Simulation summary

## ScAl2N3 [P63mc], on the lattice of GaAl2N3
PBE results
hole mass (harmonic mean over directions): 1.735 m_e

## rhombohedral TlGeI3 [R3m], uniaxial [0001] strain of +1.6%
GW (G0W0@PBE) results
calculated smallest direct gap: 1.572 eV

## tetragonal Ta2NbCo9 [P4/mmm]
PBE results
energy of formation: -0.22 eV per atom

## monoclinic ordered Mg0.25Cd0.5Hg0.25S [Cm]
MACE-MPA-0+D3(BJ) (machine-learned potential) results
energy of formation: -0.76 eV per atom

## orthorhombic InNbO4 [Cmmm]
HSE06@PBE results
calculated band gap: 4.05 eV

## HfSnO4 [P-4m2], at 5 GPa
PBEsol results
lattice constant a: 3.536 Å
lattice constant c: 5.241 Å
density: 9.152 g/cm³
mean distance to the nearest neighbour: 2.030 Å
shortest distance from O to its first shell of neighbours: 2.022 Å
longest distance from O to its first shell of neighbours: 2.039 Å

## monoclinic HfO2 [P21/c], -1.5% uniaxial strain along [010]
PBE results
remark: doubtful
hole mass (harmonic mean over directions): 2.463 m_e

## thortveitite-type In2Ge2O7 [C2/m], +3.6% biaxial strain in the (010) plane, other dimensions held
PBE+D3 results
hole mass (harmonic mean over directions): 0.932 m_e